DFT results

PaPtP (P6_3/mmc)
functional: PBEsol
volume: 18.5 Å³/atom

strontium hafnium selenide (Cmcm)
functional: r²SCAN+rVV10
volume: 25.4 Å³/atom

Cs3Tl(TeO3)2 (P3m1)
functional: HSE06
volume: 25.9 Å³/atom

Al(SeH)Se (Pma2)
functional: r²SCAN+D4
volume: 21.9 Å³/atom

CsGeH3 (R3m)
functional: r²SCAN
volume: 20.1 Å³/atom

Li2MgSn3 (P-3m1)
functional: r²SCAN
volume: 21.6 Å³/atom

Li2YBi2 (P-3m1)
functional: r²SCAN+rVV10
volume: 26.7 Å³/atom

cubic perovskite caesium magnesium fluoride
functional: r²SCAN+rVV10
volume: 14.5 Å³/atom

Ba2Mn2OSe2F2 (I4/mmm)
functional: r²SCAN
volume: 19.9 Å³/atom

Pa4Ge3 (I-43d)
functional: r²SCAN
volume: 23.5 Å³/atom

ordered K0.5Li2.5Sb (R-3m)
functional: r²SCAN
volume: 21.9 Å³/atom

RbIr2As2 (I4/mmm)
functional: r²SCAN
volume: 22.8 Å³/atom